Simulation summary

- a-HfO2 with an OH site density of 6.7 sites/nm², reaction [C6H6N]* + ZrCl4 → Cl* + [C6H6N]ZrCl3 at a full inhibitor layer of aniline (bound by aniline + OH* → C6H6N* + H2O; 4.2 per nm²), less one molecule per cell,, 1.19 nm² cell: r2SCAN+rVV10 (remark: not checked against measurements; one patch of a glass that a learned potential made) energy of the separated products relative to the separated reactants 0.21 eV
- W(110)-(2×1)-O (0.5 ML, threefold hollow sites), reaction [C6H6N]* + HfCl4 → Cl* + [C6H6N]HfCl3 at a full inhibitor layer of aniline (bound by aniline → C6H6N* + ½ H2; 3.5 per nm²), 1.70 nm² cell: rev-vdW-DF2//r2SCAN+rVV10 (remark: not checked against measurements; from a constrained structure, not a true saddle; the top may be a constrained point on the way into the layer) apparent barrier (transition state vs. separated reactants) 1.23 eV